The (010) surface of CoAg2Cu (space group C2/m) (4.0 Å film) was studied in PW91, where its density of states within about 0.2 eV of the Fermi level equals 0.848 states/eV per atom, its spin polarisation near the Fermi level equals -59.37 % and its largest spin moment on one atom equals 1.852 μB.
A neutral Ga antisite on the Sb site in CuAu-ordered In0.5Ga0.5Sb (32-atom cell, from the pure elements) was studied in r2SCAN+D4 (remark: doubtful: it includes the strain energy of another functional's geometry), where its formation energy equals 1.6 eV.